Calculated properties

With RPBE-D3//r²SCAN+rVV10, we obtain for XeF₂ on dehydrated amorphous SiO₂ with strained, exposed Si and 1.4 free OH/nm² (coverage 0.69 per nm², reacted: split into XeF (on O) and F (on Si), 1 Xe-F bond opened) (remark: the same calculation in r2SCAN+rVV10 missed its lab check; one small patch, and a learned potential made the glass; the surface is metastable, as it has a lower form; other products may be lower) an energy of reactive adsorption from the gas phase, negative for exothermic adsorption of -2.92 eV.
Calculations on CH₃Br_ads → CH₃_ads + Br_ads on silicon-terminated TaSi₂(101̄2) with harmonic transition-state theory on optB88-vdW//rev-vdW-DF2 (remark: the same calculation in rev-vdW-DF2 missed its lab check on barriers) yield a lg(k_fwd/s⁻¹) at 200 °C of 4.6, a lg(k_fwd/s⁻¹) at 300 °C of 6.0, a lg(k_fwd/s⁻¹) at 400 °C of 7.1, a log10 of the backward rate constant in site⁻¹ s⁻¹ at 300 °C and unit coverages of -8.3 and a reactive sticking coefficient at 300 °C (log10) of -5.6.
With transition-state theory on r²SCAN+rVV10 (no better than guessing on published processes), we obtain for the initial uptake of bis(tert-butylimido)bis(dimethylamido)molybdenum after the inhibitor acetylacetone (enol) (100 Pa; a layer with a one-molecule gap in each cell wherever it stays) on pair of bare Mo(110) and, as its reference, amorphous SiO₂ with 4.1 OH/nm² (p_precursor = 10 Pa) (remark: this method missed its lab check on sticking probabilities; first steps on ideal surfaces, not a film's selectivity; one patch of a glass that a learned potential made; the slab has a lower form; this approach missed its lab check on selectivity; uptake on Mo(110) may be too low; uptake on SiO2 may be too high) a log10 of the relative uptake rate on Mo(110) versus SiO₂ at 150 °C of -19.9 and a log10 of the relative uptake rate on Mo(110) versus SiO₂ at 250 °C of -18.3.
Calculations on an O atom (of a hydroxyl; neighbours In at 2.18 Å (which has 6 O), In at 2.20 Å (5 O), Zn at 2.33 Å (5 O); H at 0.983 Å; 0.98 Å from the defect) at interstitial H (charge +1; as a hydroxyl; nearest metals In at 2.5 Å, In at 2.7 Å, Zn at 2.8 Å, In at 2.9 Å and In at 3.0 Å) in a-In–Ga–Zn–O with cation ratio In:Ga:Zn = 5:1:3 with r²SCAN with a full core hole (remark: such values missed their lab check; a learned potential made the glass) yield a defect-induced shift of the same atom's O K-edge onset of 1.85 eV and a shift of the intensity-weighted mean energy of the O K-edge absorption vs. the same atom with the defect absent of 0.94 eV.